When oxygen at an interstitial site near the junction of orthorhombic-phase Hf0.5Zr0.5O2(100) and amorphous SiO2 (1.0 Å into the amorphous SiO2 from interface 2, bonded to 1 O at charge +2, bonded to 1 Hf + 1 Si at charge -2) is calculated with HSE06 (remark: one site in one model; a metastable level; includes a wider rearrangement of the stack; the defect moves or rebonds away from this site; its depth differs with its charge; this method missed its lab check), the (0/-1) charge transition level above the VBM of amorphous SiO2 is 3.09 eV, the E_c − E(0/-1), amorphous SiO2 is 4.38 eV, the ε(-1/-2) − E_VBM (orthorhombic Hf0.5Zr0.5O2) is 1.52 eV, the (-1/-2) thermodynamic charge transition level referenced to the conduction-band minimum of orthorhombic Hf0.5Zr0.5O2, positive downward is 4.04 eV, the (-1/-2) charge transition level above the VBM of amorphous SiO2 is 2.00 eV and the E_c − E(-1/-2), amorphous SiO2 is 5.47 eV.
We ran HSE06 (partly with r2SCAN force constants) + T-matrix and Boltzmann transport on potassium substituting for silicon (K_Si) in 4H-carborundum (4H polytype, quasi-cubic (k) Si site, charge +1, 2 unpaired electrons, no free-carrier scattering, 1e20 defects/cm³, averaged over directions) (remark: the same calculation in r2SCAN missed its lab check on dopants that give free carriers; the defect's scattering is probably a little low; leaves out scattering by the defect's spin or reorientation; from a small supercell, whose images affect the defect strongly) and found that its lattice thermal conductivity κ_L at 300 K including only the force-constant perturbation of the defect is 175 W/mK.
We ran r2SCAN on the carbon–aluminum complex (C_Si–Al_Si) in β-trisilicon tetranitride (net spin 0 μB at charge -1 and 1 μB at charge -2) (remark: the pair isn't bound at some charges; this method missed its lab check) and found that its double acceptor level (-/2-) above E_v is 3.82 eV and its double acceptor level (-/2-) below E_c is 1.17 eV.
We ran DD-r2SCAN on the tantalum–nitrogen complex (Ta_Hf–N_O) in monoclinic hafnium(IV) oxide (P2_1/c) (in its lowest form at each charge) (remark: the pair may not be bound; not checked against measurements) and found that its Ω_rel for q = +3 with E_F at the valence-band maximum is -0.7 Å^3 and its trace of the relaxation volume tensor for q = +3, E_F at the CBM is 3.1 Å^3.
We ran HSE06-D3(BJ)//r2SCAN+rVV10 on the etch reaction MnCl2(s) + 2 HNMe2(g) → Mn(NMe2)2(g) + 2 HCl(g) of MnCl2 (bulk) (R-3m) (remark: only r2SCAN+rVV10 has a lab check's verdict) and found that its energy of the overall reaction per atom removed is 5.26 eV.
When the band of the antisymmetric Mo-F stretch of F bonded to Mo (one mode per cell) at the reacting site after the step MoF6 → MoF5* + F* on adsorbate-free α-Al2O3(0001) (1.4 nm² cell) is calculated with PBEsol (remark: the product may have lower forms), the average interatomic distance in the bonds that stretch is 1.852 Å.
When an H atom (neighbours Zn at 1.61 Å (which has 3 O), In at 2.03 Å (3 O); nearest O at 2.44 and 2.50 Å) at an O vacancy with one H 2.7 Å away (charge -1; as H on metal; the missing O was bonded to 2 In and 1 Ga; the metals nearest to the vacant site are In at 1.5 Å, Ga at 1.7 Å, In at 2.9 Å, Zn at 3.2 Å and In at 3.3 Å) in amorphous In-Ga-Zn oxide (In:Ga:Zn = 3:1:1) is calculated with r2SCAN (remark: such values missed their lab check, which had only other elements; a learned potential made the glass; metals trap two of the electrons, and in HSE06 such forms are almost never as stable as charge +1; includes a lasting rearrangement of the glass), the ²H QCC (C_Q) is 0.054 MHz and the η (EFG) is 0.36.
When interstitial-type H defect near the boundary of non-crystalline Al2O3 on non-crystalline SiO2 (3.6 Å into the amorphous SiO2 from interface 1, bonded to 1 O at charge +1, bonded to 1 Si at charge -1, Fermi level at the VBM of amorphous Al2O3, against H2 molecules) is calculated with HISS (remark: one site in one model; not checked against measurements), the E_f (q = 0) is 2.28 eV.
We ran r2SCAN with a full core hole on the mean spectrum of 8 random O atoms in Ga-Zn-O in the amorphous phase (Ga:Zn at. ratio 1:5) (defect-free, quenched sample 4, 1 eV broadening, energy scale calibrated to ZnO's measured peak) (remark: not checked against measurements; a learned potential made the glass) and found that its O K-edge XAS cross section at the maximum of the sole peak is 1.09 Mb.
When the reaction Al(CH3)3* → Al(CH3)2* + CH3* on Al-terminated RuAl(100) precovered with 2.5 acac per nm² (1.61 nm² cell, acac: acetylacetonate) is calculated with rev-vdW-DF2 (remark: this method missed its lab check on clean surfaces' barriers), the activation energy of the reverse reaction from the separately adsorbed products is 1.30 eV.
We ran harmonic transition-state theory on r2SCAN+rVV10//rev-vdW-DF2 on H atom transfer from adsorbed CH3C(CH3)NCHCH2 to the Al-terminated Ni2Al3(10-11) surface, leaving CH3C(CH3)NCHCH* (remark: the same calculation in rev-vdW-DF2 missed its lab check on barriers) and found that its log10(k_f/s⁻¹) at 200 °C is -0.4, its log10(k_f/s⁻¹) at 300 °C is 2.0, its log10(k_f/s⁻¹) at 400 °C is 3.7, its log10 of the reverse rate constant in s⁻¹ at 300 °C, per site at unit coverages is 3.2 and its log10 γ at 300 °C, γ = reaction probability per gas-surface collision is 0.0.
We ran r2SCAN on antimony substituting for gallium (Sb_Ga) in zinc-blende gallium monophosphide (F-43m) (net spin 0 μB at charge +2 and 1 μB at charge +1) (remark: such energies were too low in their lab check) and found that its vertical photoluminescence energy for electron capture at charge +2 is 0.89 eV, its E_opt (vertical), electron photoionization to the conduction band from charge +1 is 1.38 eV, its vertical emission energy for recombination of a valence band hole with the defect in charge state +1 is 0.47 eV and its vertical optical transition energy for hole ionization at q = +2 is 0.96 eV.
When the etch step CCl4(g) → CCl3 (near the surface, with no covalent bond to it) + Cl (on 1 Ti), with the surface's Ti-O and Ti-O parted, where the CCl3 is held as a cation (CCl4 breaking its C-Cl bond) on bare anatase TiO2(001) (1.28 nm² cell) is calculated with RPBE//r2SCAN+rVV10 (remark: not checked against measurements; the surface is metastable, as it has a lower form), the adsorption energy before reaction (negative if bound) is 0.24 eV and the reaction energy referenced to the separated reactants is 0.55 eV.
When a free-standing (001) film of 4 cation layers cut from antipolar orthorhombic (Pbca) Hf0.5Zr0.5O2 (indexed on a 10.0 × 5.2 × 5.1 Å cell, Hf and Zr in alternate planes, bare) is calculated with PBEsol on r2SCAN+rVV10 geometries (remark: not checked against measurements; it may have no barrier to the lower form; only metastable), the surface energy per unit area (mean of both faces) is 1.75 J/m^2, the E_rel (reference: bulk monoclinic P21/c) is 758.5 meV per cation and the abs(E_vac(top face) − E_vac(bottom face)) is 0.00 eV.
We ran PBEsol ΔSCF on r2SCAN+rVV10 geometries on an O atom (in C2H7O3Sn; bonded to H and Sn) of the adsorbed product of the step O-Sn(OMe)3* + H2O → O-Sn(OH)(OMe)2* + MeOH (earlier: Sn(OMe)4 monomer binds at O-H and loses OMe as MeOH) on hydroxylated wurtzite ZnO(0001) (5.6 bridging OH/nm²) (coverage 0.92 per nm²) (remark: its lab check passed, but had no case like this; the slab has an unscreened polarization field; the slab's own field lowers the top's lines by roughly 0.2 eV against the substrate's; the product may have lower forms) and found that its O 1s core ionization energy (relative to the vacuum level of the surface with no adsorbate, calibrated using one experimental peak) is 534.90 eV and its ΔBE(O 1s) vs. the substrate peak is 1.38 eV.
We ran rev-vdW-DF2 on an ordered monolayer of the thiol C18H38S (R-SH → RS* + H*, R = octadecyl, H* on a surface anion) on bare (001)-oriented monoclinic ZrO2 surface (2.48 molecules per nm², 2 per cell) (remark: this kind of calculation missed its lab check; includes a rearrangement of the surface) and found that its monolayer height, measured from the uncoated surface's highest atom to the molecules' highest atom with H omitted is 11.5 Å.